DFT results

[PBE] ordered Ga0.5Al0.5N (P3m1, No. 156), -1.2% (0001) biaxial strain: calculated lowest direct bandgap = 2.588 eV